First-principles data

With vdW-DF-cx, we obtain for ScPb (Pnma) a calculated energy gap of 0.0 eV.
Calculations on Ti$_{3}$Se$_{4}$Te$_{2}$ (P3m1) (at a pressure of 3 GPa) with rev-vdW-DF2 yield a calculated energy gap of 0.0 eV.
With optB86b-vdW, we obtain for Nb$_{7}$Mo (P4/mmm) (-0.75% (110) biaxial strain) a calculated energy gap of 0.0 eV.
Calculations on Y$_{3}$NiAg$_{2}$ (P4/mmm) with HSEsol yield a calculated energy gap of 0.0 eV.
Calculations on BaSrCo$_{4}$O$_{8}$ (P$\bar{3}$) ([0001] axis strained uniaxially by +3%) with BLYP yield a calculated energy gap of 0.0 eV.
With HISS, we obtain for Zr2InN (P63/mmc) a calculated energy gap of 0.0 eV.
With hybrid DFT (HSE06), we obtain for TiMo2TaSi4 (Pmm2) (+2.4% biaxial strain in the (100) plane, other dimensions held) a calculated energy gap of 0.0 eV.
With hybrid DFT (HSE06), we obtain for CaMnF$_{6}$ (P312) a calculated energy gap of 5.4 eV.